First-principles data

Within r²SCAN, NaOsO3 [Pnma] is found to have an elastic stiffness C11 of 299 GPa, an elastic stiffness C12 of 75.1 GPa, an elastic stiffness C13 of 150 GPa, an elastic stiffness C22 of 378 GPa, an elastic stiffness C23 of 57.3 GPa and an elastic stiffness C33 of 270 GPa.